Formula; Symmetry; Method; Stiffness matrix element C44 [GPa]; Poisson's ratio ν_H in the Hill approximation; Longitudinal sound speed in the polycrystalline material [km/s]; Shear sound speed (polycrystalline) [km/s]; Debye temperature from elastic wave velocities [K]
Sr2Ti2P2OF2; I4/mmm; SevenNet-0 (machine-learned potential); 39.53; 0.298; 5.643; 3.024; 395.0